Computed values

When an O vacancy with added 2 H near the interface of SiO2 on relaxed Si0.5Ge0.5(001) (0.0 Å into the amorphous SiO2 from interface 1) is calculated with HISS (remark: one site in one model; not checked against measurements), the binding energy (positive if bound) relative to 2 free H atoms (charge 0 before and after) is 4.59 eV, the binding energy (positive if bound) relative to 2 free H atoms (Fermi level at the VBM of Si0.5Ge0.5) is 4.59 eV, the binding energy (positive if bound) relative to 2 free H atoms (Fermi level at mid-gap of Si0.5Ge0.5) is 4.59 eV and the binding energy (positive if bound) relative to 2 free H atoms (Fermi level at the CBM of Si0.5Ge0.5) is 4.59 eV.
When an interfacial As-vacancy–2H complex at the Al2O3/In0.5Ga0.5As(001) interface with As termination (1.1 Å beneath the top (001) surface of In0.5Ga0.5As, As-terminated, in contact with Al2O3, interface 1) is calculated with r2SCAN meta-GGA (remark: one site in one model; not checked against measurements), the binding energy (positive if bound) relative to 2 free H atoms (charge +1 before and after) is 5.15 eV, the binding energy (positive if bound) relative to 2 free H atoms (charge 0 before and after) is 5.15 eV, the binding energy (positive if bound) relative to 2 free H atoms (charge -1 before and after) is 5.24 eV, the binding energy (positive if bound) relative to 2 free H atoms (Fermi level at the VBM of In0.5Ga0.5As) is 5.15 eV, the binding energy (positive if bound) relative to 2 free H atoms (Fermi level at mid-gap of In0.5Ga0.5As) is 5.15 eV and the binding energy (positive if bound) relative to 2 free H atoms (Fermi level at the CBM of In0.5Ga0.5As) is 5.15 eV.